Simulation summary

When Mg2Ti2Zr [I4/mmm] is calculated with GGA-PBEsol, the E_form is 0.09 eV per atom.